Calculated properties

[optB88-vdW//rev-vdW-DF2] H(ads) on Mo(321) precovered with C5H5 at 2.4 groups/nm², surface cell area 1.67 nm² (remark: the same calculation in rev-vdW-DF2 missed its lab check on clean surfaces; the layer has a lower arrangement that the search missed; the clean surface's cell may differ in width): change in adsorption energy from the clean surface (positive if weaker) = 0.09 eV
[RPBE//rev-vdW-DF2] RhCl(PF3)2 adsorbed on Rh(211) precovered with 7.9 NH per nm², 1.78 nm² cell (remark: the same calculation in rev-vdW-DF2 missed its lab check on clean surfaces; an adsorbed state may be short-lived; it may split as it lands; a bond is so stretched that an adsorbate may be little more than its pieces): change in adsorption energy from the clean surface (positive if weaker) = 1.06 eV
[r²SCAN+rVV10//rev-vdW-DF2] CH3 on Ir(111) with 1.9 hfac nm⁻² preadsorbed, 1.61 nm² cell, hfac: hexafluoroacetylacetonate (remark: the same calculation in rev-vdW-DF2 missed its lab check on clean surfaces; the clean surface's cell may differ in width): change in adsorption energy from the clean surface (positive if weaker) = 0.11 eV
[RPBE//rev-vdW-DF2] HCOOH on Ru(10-15) precovered with C6H10 (2,3-dimethylbutadiene) at 1.2 per nm², 1.69 nm² cell, dmbd: 2,3-dimethylbutadiene (remark: the same calculation in rev-vdW-DF2 missed its lab check on clean surfaces; an adsorbed state may be short-lived; the clean surface's cell may differ in width): change in adsorption energy from the clean surface (positive if weaker) = 0.04 eV